Calculated properties

| formula | space group | case | theory | remark | result |
|---|---|---|---|---|---|
| a-SiO2 in the dried state (surface concentration of free OH: 1.4/nm²) with Si sites that are strained and exposed | - | reaction SiHCl3 → SiCl3* + H*, slab cell with a surface area of 1.45 nm² | rev-vdW-DF2//r2SCAN+rVV10 | r2SCAN+rVV10 missed its lab check on barriers; one patch of a glass that a learned potential made; the slab has a lower form | activation barrier from the adsorbed state 0.68 eV; transition-state level, with the zero of energy at the separated reactants 0.17 eV |
| vacuum-separated HfO2 (110) slab containing 16 cation planes and constructed from the non-centrosymmetric orthorhombic structure (space group Pca2_1) | - | uncapped clean surfaces, c-axis polar | r2SCAN+rVV10 | not checked against measurements | average bond length of 2-fold coordinated surface O 2.00 angstrom; mean QTAIM charge of surface O with 2 nearest-neighbour cations -1.26 e; average bond length of 3-fold coordinated surface O 2.10 angstrom; mean QTAIM charge of surface O with 3 nearest-neighbour cations -1.31 e |
| alpha-Ga2O3 | - | Cl interstitial | HSE06 hybrid DFT | a lower state may be missing; the host's gap may be too narrow; this method missed its lab check | (+/3+) defect level above the top of the valence band 1.41 eV; (+/3+) defect level below the bottom of the conduction band 3.22 eV |
| non-crystalline InGaZnO4 | - | O atom (bonded to 3 In and 1 Ga; 3.38 Å from the defect) at an O vacancy holding one H (charge -1; as H on metal; the missing O was bonded to 2 Ga and 1 Zn; nearest metals In at 2.0 Å, In at 2.1 Å, In at 2.4 Å, Ga at 2.8 Å and Ga at 3.5 Å) | HSE06 on r2SCAN geometries | such values missed their lab check; a learned potential made the glass; it may ionize in a larger cell; metals trap two of the electrons, and in HSE06 such forms are almost never as stable as charge +1 | ¹⁷O quadrupole coupling C_Q (eQV_zz/h) -2.45 MHz |
| 4H-SiC | P63mc | interstitial W, net spin 0 μB at charge +2 and 1 μB at charge +1 | HISS | such barriers missed their lab check, and real ones can be far lower | ΔEb for e⁻ capture (Marcus), initial charge state +2 1.66 eV; hole capture barrier Eb (classical, CCD, initial charge state q = +1) 1.70 eV; Marcus-theory energy barrier to hole capture, initial charge +1 0.57 eV |
| GaN(10-10) passivated with one OH group on every outermost Ga and one H atom on every outermost N | - | band of the torsion of OH bonded to Ga (mixed with the skeletal bend at NH bonded to three Ga; 6 modes per cell), A_cell = 1.0 nm² | r2SCAN+rVV10 | less sure, as it couples to atoms that were held | intensity-weighted mean harmonic frequency 496 cm^-1; ω_harm (D in place of H) 420 cm^-1 |
| polycrystalline fcc Rh interconnect line with no liner | - | 2:1 depth:width trench, 295 K, diffuse surface scattering, grain length = wire width | LAK + a Boltzmann-Landauer line model | not checked against measurements; some of the line model's inputs missed their lab checks; the functionals differ widely on the bulk resistivity | resistance per length, 8 nm wide trench 1090 Ω/μm; resistance per length, 10 nm wide trench 614 Ω/μm; resistance per length, 15 nm wide trench 225 Ω/μm; resistance per length, 20 nm wide trench 113 Ω/μm; resistance per length, 50 nm wide trench 14.2 Ω/μm |
| TiH(NH2)F(a) → Ti(NH2)F(a) + H(a) on TiN(100)-N/Ti | - | - | harmonic transition-state theory on optB88-vdW//rev-vdW-DF2 | the same calculation in rev-vdW-DF2 missed its lab check on barriers | log10 k_fwd (s⁻¹) at 200 °C 1.4; log10 k_fwd (s⁻¹) at 300 °C 3.5; log10 k_fwd (s⁻¹) at 400 °C 4.9; log₁₀(k_−1/s⁻¹), reverse step, per site with θ = 1 for each reacting adsorbate, T = 300 °C 9.8 |
| one adsorbed cobalt atom at a step with a triangular microfacet (B type) on the (111) surface of platinum | - | - | transition-state theory on PBEsol | the same calculation in r2SCAN+rVV10 missed its lab check on barriers; the prefactor is assumed, and may be tenfold off | kex,down per path (T = 25 °C) 4400 s⁻¹; kex,down per path (T = 100 °C) 270000 s⁻¹; kex,down per path (T = 250 °C) 2.8e+07 s⁻¹; kex,down per path (T = 400 °C) 3.8e+08 s⁻¹ |
| bare ruthenium(0001) versus amorphous SiO2, OH coverage 4.1 nm⁻² | - | initial uptake of tricarbonyl(trimethylenemethane)ruthenium after the inhibitor pentanenitrile (100 Pa; a full layer wherever it stays), precursor partial pressure 10 Pa | transition-state theory on rev-vdW-DF2//r2SCAN+rVV10 (no better than guessing on published processes) | this method missed its lab check on sticking probabilities; first steps on ideal surfaces, not a film's selectivity; one patch of a glass that a learned potential made; the reference surface relaxed to a lower form; the slab has a lower form; this approach missed its lab check on selectivity; uptake on Ru(0001) is rough | decadic logarithm of the uptake rate ratio r(Ru(0001))/r(SiO2) at 150 °C -3.1 |
| (Sr, F) co-doped anatase TiO2 (1 Sr_Ti + 2 F_O in 8 f.u.) | - | lowest-energy config. found, stress = 0, SG P-42m, ideal anatase axes, a ≤ b, single domain, const. strain, T = 0 K | DFT-LDA | the same calculation in r2SCAN+rVV10 missed its lab check | average static dielectric constant 33.5; static dielectric constant along a 39.8; static permittivity in the b direction 39.8; εc(0) 20.9 |
| +2 charge state of the peroxide created when holes self-trap in amorphous 2:1:1 In-Ga-Zn oxide | - | charge +2, as a peroxide ion, with O bonded to Ga at 1.98 Å, In at 2.23 Å, and O bonded to Zn at 2.10 Å, In at 2.14 Å | r2SCAN meta-GGA | a learned potential made the glass | bond length d(O-O) 1.479 angstrom; highest defect-mode frequency in the harmonic, fixed-host approximation 874 cm^-1; mean Bader charge on those oxygen atoms -0.70 e |